{"compound": "Ta5Ge3", "space_group": "I4/mcm", "system": "+0.5% biaxial strain in the (001) plane", "method": "DFT-PBE", "near-Fermi-level density of states (DOS, window half-width ≈ 0.4 eV) [states/eV per atom]": 0.390, "strain energy per atom [meV per atom]": 0.923, "avg. in-plane stress (+ = tension) [GPa]": 1.794}
{"compound": "pyrite-type PtBi2", "space_group": "Pa-3", "method": "DFT-PBE", "near-Fermi-level density of states (DOS, window half-width ≈ 0.4 eV) [states/eV per atom]": 0.406}
{"compound": "cubic palladium diselenide", "method": "optB88-vdW", "near-Fermi-level density of states (DOS, window half-width ≈ 0.4 eV) [states/eV per atom]": 0.567}
{"compound": "HfTa2N3", "space_group": "P2/m", "method": "SCAN", "near-Fermi-level density of states (DOS, window half-width ≈ 0.4 eV) [states/eV per atom]": 0.343}
{"compound": "trigonal Al2B4N5As", "space_group": "P3m1, no. 156", "method": "DFT (LDA)", "near-Fermi-level density of states (DOS, window half-width ≈ 0.4 eV) [states/eV per atom]": 0.164}
{"compound": "HfTaO4", "space_group": "P21/c", "method": "DFT-PBE", "remark": "doubtful", "near-Fermi-level density of states (DOS, window half-width ≈ 0.4 eV) [states/eV per atom]": 0.468}
{"compound": "Hf2TiVO8", "space_group": "P2", "system": "-2.4% uniaxial strain along [010]", "method": "DFT-PBEsol", "remark": "doubtful", "near-Fermi-level density of states (DOS, window half-width ≈ 0.4 eV) [states/eV per atom]": 0.273, "spin polarization around the Fermi energy [%]": 96.91}
{"compound": "cubic intermetallic MnZn", "space_group": "Pm-3m, no. 221", "method": "PW91", "remark": "not the ground state; doubtful", "near-Fermi-level density of states (DOS, window half-width ≈ 0.4 eV) [states/eV per atom]": 0.589}
{"compound": "monoclinic RuCoIr2Si8 (ruthenium cobalt iridium silicide)", "space_group": "P2/m, no. 10", "method": "DFT-PBE", "near-Fermi-level density of states (DOS, window half-width ≈ 0.4 eV) [states/eV per atom]": 0.405}
{"compound": "TiCo6Ge6", "space_group": "P6/mmm", "system": "-3.6% biaxial strain in the (11-20) plane", "method": "DFT-PBEsol", "near-Fermi-level density of states (DOS, window half-width ≈ 0.4 eV) [states/eV per atom]": 0.735, "avg. in-plane stress (+ = tension) [GPa]": -17.91}
{"compound": "orthorhombic Ti2TaVSe8 (titanium tantalum vanadium selenide)", "space_group": "Cmm2, no. 35", "method": "PBE+U", "near-Fermi-level density of states (DOS, window half-width ≈ 0.4 eV) [states/eV per atom]": 0.359, "spin polarization around the Fermi energy [%]": 23.51, "largest local magnetic moment (spin contribution) [μB]": 1.857}
{"compound": "orthorhombic intermetallic NbSn2", "space_group": "Fddd, no. 70", "system": "ε_[001] = +1.2%, uniaxial", "method": "DFT (LDA)", "near-Fermi-level density of states (DOS, window half-width ≈ 0.4 eV) [states/eV per atom]": 0.535}
{"compound": "monoclinic FeCoB (iron cobalt boride)", "space_group": "Cm, no. 8", "system": "ε_[010] = +1.6%, uniaxial", "method": "DFT-PBEsol", "near-Fermi-level density of states (DOS, window half-width ≈ 0.4 eV) [states/eV per atom]": 0.880, "spin polarization around the Fermi energy [%]": -32.36, "largest local magnetic moment (spin contribution) [μB]": 1.971, "strain energy per atom [meV per atom]": 1.962, "uniaxial tensile stress (negative in compression) [GPa]": 4.430}
{"compound": "L10 PtMn", "system": "shear strain of +4.5% between the [100] and [001] directions", "experiment": "unstrained PtMn (P4/mmm): ordered moment = 4.3 μB (for Mn, atomically ordered)", "method": "DFT-r2SCAN", "near-Fermi-level density of states (DOS, window half-width ≈ 0.4 eV) [states/eV per atom]": 0.358, "largest local magnetic moment (spin contribution) [μB]": 3.993}
{"compound": "monoclinic W2MoReS8 (tungsten molybdenum rhenium sulfide)", "space_group": "Cm, no. 8", "method": "optB88-vdW", "near-Fermi-level density of states (DOS, window half-width ≈ 0.4 eV) [states/eV per atom]": 0.232}
{"compound": "trigonal ordered Hf0.2Ti0.8Se2", "space_group": "P-3m1, no. 164", "system": "ε_biax = +2.4% in the (0001) plane", "method": "PBE+D3(BJ)", "near-Fermi-level density of states (DOS, window half-width ≈ 0.4 eV) [states/eV per atom]": 0.295, "strain energy per atom [meV per atom]": 9.483, "avg. in-plane stress (+ = tension) [GPa]": 2.994}
{"compound": "orthorhombic NbMoReWS8", "space_group": "Pmm2, no. 25", "system": "ε_biax = -1% in the (010) plane", "method": "r²SCAN+rVV10", "near-Fermi-level density of states (DOS, window half-width ≈ 0.4 eV) [states/eV per atom]": 0.346}
{"compound": "tetragonal MnFeAs (manganese iron arsenide)", "space_group": "P4/nmm, no. 129", "experiment": "ordered moment = 3.6 μB (for Mn, neutron diffraction)", "method": "DFT-PBE", "near-Fermi-level density of states (DOS, window half-width ≈ 0.4 eV) [states/eV per atom]": 0.754, "largest local magnetic moment (spin contribution) [μB]": 3.264}
{"compound": "CrMnCuGa", "space_group": "P4mm", "system": "at 12 GPa", "method": "DFT-PBE", "near-Fermi-level density of states (DOS, window half-width ≈ 0.4 eV) [states/eV per atom]": 0.523, "largest local magnetic moment (spin contribution) [μB]": 2.889}
{"compound": "tetragonal Sc3Ta2N3O4", "space_group": "I-4m2, no. 119", "method": "DFT-PBE", "near-Fermi-level density of states (DOS, window half-width ≈ 0.4 eV) [states/eV per atom]": 0.413}
{"compound": "monoclinic intermetallic Mn3NiCu2Al6", "space_group": "P2/m, no. 10", "method": "DFT-PBE", "near-Fermi-level density of states (DOS, window half-width ≈ 0.4 eV) [states/eV per atom]": 0.460, "spin polarization around the Fermi energy [%]": -15.56, "largest local magnetic moment (spin contribution) [μB]": 2.157}
{"compound": "WMo2TaSe8", "space_group": "P-6m2", "method": "DFT-PBEsol", "remark": "doubtful", "near-Fermi-level density of states (DOS, window half-width ≈ 0.4 eV) [states/eV per atom]": 0.201}
{"compound": "monoclinic W6C5 (tungsten carbide)", "space_group": "C2/m, no. 12", "system": "ε_[100] = +1.5%, uniaxial", "method": "DFT-PBE", "near-Fermi-level density of states (DOS, window half-width ≈ 0.4 eV) [states/eV per atom]": 0.355, "strain energy per atom [meV per atom]": 3.788, "uniaxial tensile stress (negative in compression) [GPa]": 7.032}
{"compound": "monoclinic HfTi2V3N6 (hafnium titanium vanadium nitride)", "space_group": "C2/m, no. 12", "method": "DFT (LDA)", "near-Fermi-level density of states (DOS, window half-width ≈ 0.4 eV) [states/eV per atom]": 0.571}
{"compound": "trigonal In3Al3N2As4", "space_group": "P3m1, no. 156", "system": "under 1 GPa", "method": "optB88-vdW", "near-Fermi-level density of states (DOS, window half-width ≈ 0.4 eV) [states/eV per atom]": 0.110}
{"compound": "MnP-type palladium monosilicide", "space_group": "Pnma, no. 62", "method": "revTPSS", "near-Fermi-level density of states (DOS, window half-width ≈ 0.4 eV) [states/eV per atom]": 0.279}
{"compound": "orthorhombic Hf2WMoSi8 (hafnium tungsten molybdenum silicide)", "space_group": "Cmm2, no. 35", "method": "SCAN", "near-Fermi-level density of states (DOS, window half-width ≈ 0.4 eV) [states/eV per atom]": 0.337}
{"compound": "MnFeNi", "space_group": "Cm", "system": "-1.5% uniaxial strain along [010]", "method": "DFT-PBE", "near-Fermi-level density of states (DOS, window half-width ≈ 0.4 eV) [states/eV per atom]": 1.351, "largest local magnetic moment (spin contribution) [μB]": 1.861, "strain energy per atom [meV per atom]": 2.745, "uniaxial tensile stress (negative in compression) [GPa]": -5.285}
{"compound": "orthorhombic Ta2CS", "space_group": "Amm2, no. 38", "system": "ε_biax = +2.4% in the (001) plane", "method": "revPBE", "remark": "doubtful: the average over energy may be far from the value at the Fermi level itself, and can even change the other way", "near-Fermi-level density of states (DOS, window half-width ≈ 0.4 eV) [states/eV per atom]": 0.317}
{"compound": "cubic NaLiZr4O8 (sodium lithium zirconium oxide)", "space_group": "F-43m, no. 216", "method": "DFT-PBE", "near-Fermi-level density of states (DOS, window half-width ≈ 0.4 eV) [states/eV per atom]": 0.263}
{"compound": "rhombohedral intermetallic CsGa7", "space_group": "R-3m, no. 166", "method": "DFT-PBEsol", "near-Fermi-level density of states (DOS, window half-width ≈ 0.4 eV) [states/eV per atom]": 0.199}
{"compound": "rhombohedral Ti7NbC4 (titanium niobium carbide)", "space_group": "R3m, no. 160", "system": "+2.4% biaxial (10-10) strain at constant perpendicular cell length", "method": "DFT-PBE", "near-Fermi-level density of states (DOS, window half-width ≈ 0.4 eV) [states/eV per atom]": 0.571, "strain energy per atom [meV per atom]": 14.55, "avg. in-plane stress (+ = tension) [GPa]": 7.260}